Calculations on near-interfacial V_O defect with one H atom added, a-HfO₂ on a-In₂O₃ (depth in a-HfO₂ = 2.0 Å, relative to interface 1) with HSE (remark: one site in one model; one charge is only metastable; the passivant doesn't stay bonded at the defect; this method missed its lab check) yield a (+3/+1) charge transition level above the a-In₂O₃ VBM of 3.03 eV.